wurtzite gallium mononitride, complex of As on the N site and As on the N site (As_N–As_N), charge +1, spin 1/2, about Cs symmetry, nucleus: Ga with 4 N at 1.95 to 1.96 Å, 3.31 Å from the atom with the most spin, mean of 2 alike / PBEsol on HSE06 geometries (remark: the isotropic part lacks core polarization) / A_iso(⁶⁹Ga): -5.32 MHz / anisotropic part (A∥ − a_iso)/2 of the ⁶⁹Ga hyperfine interaction: 1.00 MHz
monoclinic gallium sesquioxide, complex of Ca on the Ga site and F on the O site (Ca_Ga–F_O), charge +1, spin 1/2, on the O site with 3 Ga at a mean 1.91 Å and the Ga site with 6 O at a mean 2.00 Å, about C1 symmetry, nucleus: Ga with 6 O at 1.94 to 2.08 Å, 4.4 Å from the atom with the most spin / PBEsol on HSE06 geometries (remark: the isotropic part lacks core polarization) / A_iso(⁶⁹Ga): -12.4 MHz / anisotropic part (A∥ − a_iso)/2 of the ⁶⁹Ga hyperfine interaction: 0.77 MHz
zinc-blende gallium monoarsenide (space group F-43m, No. 216), complex of B on the Ga site and a Ga-on-As antisite (B_Ga–Ga_As), charge +1, spin 1/2, about Cs symmetry, nucleus: Ga with 1 B at 2.09 Å and 2 Ga at 2.57 Å, part of the defect and with the most spin / DFT-HSE06 (remark: probably depends on the cell's size; the isotropic part lacks core polarization) / A_iso(⁶⁹Ga): -85.3 MHz / anisotropic part (A∥ − a_iso)/2 of the ⁶⁹Ga hyperfine interaction: 77.2 MHz